Computed values

compound & space group & theory & separation ΔE between the top valence band and the next lower band at the hole band edge [eV] & minimum VB1–VB2 splitting over states near the VBM [eV] & splitting between the spin-up and spin-down conduction band minima [eV] & magnitude of the exchange splitting of the valence band edge [eV] \\
\hline
lithium hexafluorostannate (Li2SnF6) & P-31m & r2SCAN+rVV10 & 0.20 & 0.00 & 0.00 & 0.00 \\